{"compound": "BeAl2Te3Se", "space_group": "P1", "system": "-1.5% uniaxial strain along [100]", "method": "HISS", "computed band-gap energy [eV]": 2.7}